DFT results

[r²SCAN+rVV10] Cs3Ge2I4Br3 (Immm): calculated minimum vertical band gap in the presence of SOC = 0.85 eV
[r²SCAN+rVV10] NaCaAcBr6 (P-31c): calculated minimum vertical band gap in the presence of SOC = 4.87 eV
[r²SCAN+rVV10] Ga2Te2ICl (Cm): calculated minimum vertical band gap in the presence of SOC = 1.24 eV
[r²SCAN+rVV10] Ca2PbGeCl8 (P2/m): calculated minimum vertical band gap in the presence of SOC = 3.15 eV
[r²SCAN+rVV10] NaGa2PaCl8 (P2/m): calculated minimum vertical band gap in the presence of SOC = 0.74 eV
[r2SCAN meta-GGA] Tl2Se2O5 (P1): calculated minimum vertical band gap in the presence of SOC = 3.54 eV
[r²SCAN+rVV10] TlZnInCl4 (P21/m): calculated minimum vertical band gap in the presence of SOC = 3.19 eV
[r²SCAN+rVV10] CsTlCaBr6 (P312): calculated minimum vertical band gap in the presence of SOC = 2.05 eV
[r²SCAN+rVV10] HfGeSe4 (Cmc21): calculated minimum vertical band gap in the presence of SOC = 0.78 eV
[r²SCAN+rVV10] TlScGeI6 (P312): calculated minimum vertical band gap in the presence of SOC = 2.19 eV
[r²SCAN+rVV10] Cs2AgBiI6 (Fm-3m): calculated minimum vertical band gap in the presence of SOC = 1.42 eV
[r2SCAN meta-GGA] TlSO3F (Pnma): calculated minimum vertical band gap in the presence of SOC = 5.10 eV
[r²SCAN+rVV10] ReF7 (rhenium(VII) fluoride) (P-1): calculated minimum vertical band gap in the presence of SOC = 2.90 eV
[r2SCAN meta-GGA] HgBeS2 (Cm): calculated minimum vertical band gap in the presence of SOC = 1.48 eV
[r²SCAN+rVV10] LiTlHg2S4 (I-42m): calculated minimum vertical band gap in the presence of SOC = 0.72 eV
[r2SCAN meta-GGA] K2CdAu4S4 (Ibam): calculated minimum vertical band gap in the presence of SOC = 2.34 eV
[r²SCAN+rVV10] Sr2SbH (P4/nmm): calculated minimum vertical band gap in the presence of SOC = 1.33 eV
[r²SCAN+rVV10] C7H11CuI2N2 (C2/m): calculated minimum vertical band gap in the presence of SOC = 1.51 eV
[r2SCAN meta-GGA] Ni2W(CN)8 (I4/mcm): calculated minimum vertical band gap in the presence of SOC = 1.18 eV
[r2SCAN meta-GGA] Ca6N3I2Br (P-3m1): calculated minimum vertical band gap in the presence of SOC = 2.80 eV
[r²SCAN+rVV10] C7H2AgI3O2 (P21/c): calculated minimum vertical band gap in the presence of SOC = 2.50 eV
[r2SCAN meta-GGA] K6AuH2F3 (C2/m): calculated minimum vertical band gap in the presence of SOC = 3.14 eV
[r²SCAN+rVV10] KTlCu2Br4 (I222): calculated minimum vertical band gap in the presence of SOC = 2.19 eV
[r²SCAN+rVV10] Tl3La3HfS8 (R-3m): calculated minimum vertical band gap in the presence of SOC = 1.56 eV